Computed values

Compound	System	Method	Remark	Result
HfSi contact on Si(111), with Ba segregation	-	r2SCAN with HSE06 band edges	this method failed its lab check	n-type barrier height -0.02 eV; p-type barrier height 1.14 eV
Cmcm ScGe2(010) on Pnma Ba3GeO(010)	-	r2SCAN+rVV10 with HSE06 band edges	this method failed a lab check: a barrier's change between two metals on one substrate	n-type barrier height 0.67 eV; p-type barrier height -0.09 eV
VFe contact on 6H-SiC(0001)	-	r2SCAN with HSE06 band edges	this method failed its lab check	n-type barrier height 1.27 eV; p-type barrier height 1.64 eV
ferroelectric orthorhombic HfO₂(110) contacted by RuAl(110)	-	r2SCAN+rVV10 with HSE06 band edges	this method failed a lab check: a barrier's change between two metals on one substrate	n-type barrier height 2.60 eV; p-type barrier height 3.44 eV
ZrGe₂ contact on InGaAs₂(110)	-	r2SCAN with HSE06 band edges	this method failed a lab check: a barrier's change between two contacts on one III–V crystal; this method failed a lab check: a barrier's change between two nitrides or other such compounds on Si or Ge	n-type barrier height -0.16 eV; p-type barrier height 0.68 eV
Cmcm CrB(010) on Pm-3m SrZrO3(100)	-	r2SCAN+rVV10 with HSE06 band edges	this method failed a lab check: a barrier's change between two metals on one substrate	n-type barrier height 2.12 eV; p-type barrier height 2.73 eV
IrP₃(100) contacted by ScAl₃(100)	-	r2SCAN+rVV10 with HSE06 band edges	this method failed a lab check: a barrier's change between two metals on one substrate	n-type barrier height 0.73 eV; p-type barrier height -0.04 eV
cubic HfO₂(110) contacted by LaNi₂(110)	-	r2SCAN+rVV10 with HSE06 band edges	this method failed a lab check: a barrier's change between two metals on one substrate	n-type barrier height 1.52 eV; p-type barrier height 3.92 eV
P63/mcm Ti5Si3(10-10) on P63/mmc AgCoO2(0001)	-	r2SCAN+rVV10 with HSE06 band edges	this method failed a lab check: a barrier's change between two metals on one substrate	n-type barrier height 1.45 eV; p-type barrier height 1.34 eV
Ca contact on InGaAs₂(110)	-	r2SCAN with HSE06 band edges	this method failed a lab check: a barrier's change between two contacts on one III–V crystal; this method failed a lab check: a barrier's change between two nitrides or other such compounds on Si or Ge	n-type barrier height -0.38 eV; p-type barrier height 0.90 eV
ML GaSe/TiSe₂ interface	-	r2SCAN+rVV10 with HSE06 band edges	this method failed a lab check: a barrier's change between two contacts, against spectra	n-type barrier height 2.005 eV; p-type barrier height 0.983 eV
monolayer GaSe on CuZn(110)	-	r2SCAN+rVV10 with HSE06 band edges	this method failed a lab check: a barrier's change between two contacts, against spectra	n-type barrier height 0.948 eV; p-type barrier height 2.04 eV
TiAl₂ contact on O-terminated diamond(110)	-	r2SCAN with HSE06 band edges	this method failed its lab check	n-type barrier height 3.34 eV; p-type barrier height 1.96 eV
Pt_Er substitutional defect at the interface between Er₃Si₅(0001) and Si(111)	incorporated dose: 1.3x10^14 at/cm2	r²SCAN	another sort of site lies lower; an idealized interface; this method failed its lab check	n-type Schottky barrier height 0.26 eV; p-type SBH 0.52 eV
amorphous Ti0.6Si0.4O1.71N0.19 on 4H-SiC	-	r2SCAN with hybrid band edges	a learned potential made the glass; this method failed a lab check: barrier for electrons	conduction band offset (Ti₀.₆Si₀.₄O₁.₇₁N₀.₁₉ relative to 4H-SiC) 0.144 eV
a-Er₀.₆Al₀.₄O₁.₅/4H-SiC	-	r2SCAN with hybrid band edges	a learned potential made the glass; this method failed a lab check: barrier for electrons; 4f levels left out	conduction band offset (Er₀.₆Al₀.₄O₁.₅ relative to 4H-SiC) 0.554 eV
SrTiO₃(110) contacted by NbSi₂(101̄0)	-	r2SCAN+rVV10 with HSE06 band edges	this method failed a lab check: a barrier's change between two metals on one substrate	n-type barrier height 0.11 eV; p-type barrier height 3.23 eV
La_Ti substitutional defect at the Si(111)/C49-TiSi₂(131) interface	incorporated dose: 1.3x10^14 at/cm2	HSE06	an idealized interface; the same calculation in r2SCAN failed its lab check	n-type Schottky barrier height 0.75 eV; p-type SBH 0.40 eV
P63mc MoN(11-20) on Cm AlGa3N4(010) [wurtzite (11-20)]	-	r2SCAN+rVV10 with HSE06 band edges	this method failed a lab check: a barrier's change between two metals on one substrate	n-type barrier height 0.88 eV; p-type barrier height 2.85 eV
Ba₂ZnSb₂(010) contacted by Cr₂AlC(0001)	-	r2SCAN+rVV10 with HSE06 band edges	this method failed a lab check: a barrier's change between two metals on one substrate	n-type barrier height 0.08 eV; p-type barrier height 0.53 eV
PdCoO₂ contact on AlP(110)	-	r2SCAN with HSE06 band edges	this method failed a lab check: a barrier's change between two contacts on one III–V crystal; this method failed a lab check: a barrier's change between two nitrides or other such compounds on Si or Ge	n-type barrier height 0.70 eV; p-type barrier height 1.56 eV
TaB contact on Si(001)	-	r2SCAN with HSE06 band edges	this method failed its lab check	n-type barrier height 0.52 eV; p-type barrier height 0.60 eV
a-Sr₀.₉Y₀.₁O₁.₀₅/4H-SiC	-	r2SCAN with hybrid band edges	a learned potential made the glass; this method failed a lab check: barrier for electrons	conduction band offset (Sr₀.₉Y₀.₁O₁.₀₅ relative to 4H-SiC) -0.924 eV
Ta₅B₆ contact on Si(110)	-	r2SCAN with HSE06 band edges	this method failed its lab check	n-type barrier height 0.50 eV; p-type barrier height 0.62 eV